Calculated properties

An In atom (with a share of the trapped electrons; neighbours O at 2.15, 2.22 and 2.33 Å; nearest metal Zn at 3.01 Å; 2.03 Å from the defect) at an O vacancy holding one H (charge -1; as H on metal; the missing O was bonded to 2 In and 1 Ga; nearest metals Zn at 1.7 Å, In at 2.0 Å, In at 2.5 Å, Zn at 3.0 Å and Ga at 3.5 Å) in a-InGaZnO4 model prepared by cooling at 270 K/ps was studied in r2SCAN meta-GGA (remark: such values missed their lab check, which had only other elements; a learned potential made the glass; it may ionize in a larger cell; metals trap two of the electrons, and in HSE06 such forms are almost never as stable as charge +1), where its nuclear quadrupole interaction constant C_Q(¹¹⁵In) equals 234 MHz and its electric-field-gradient (EFG) asymmetry η equals 0.67.